We ran DFT-LDA on tetragonal ordered K0.5Na1.5Ga3 [I4mm] ((001)-plane biaxial strain: +1.5%) (remark: doubtful: the k-mesh, or the interpolation on it, may be too coarse) and found that its D(E) averaged from about 0.2 eV below to about 0.2 eV above EF is 0.075 states/eV per atom.
When InGaAl2Se6 [P-3m1] is calculated with DFT (PBEsol), the D(E) averaged from about 0.2 eV below to about 0.2 eV above EF is 0.365 states/eV per atom.
When rock-salt LaAs [Fm-3m] is calculated with DFT-LDA (remark: doubtful), the D(E) averaged from about 0.2 eV below to about 0.2 eV above EF is 0.099 states/eV per atom.
We ran DFT-LDA on L12 YPd3 [Pm-3m] and found that its D(E) averaged from about 0.2 eV below to about 0.2 eV above EF is 0.513 states/eV per atom and its avg. Fermi velocity vF is 4.311 10⁵ m/s.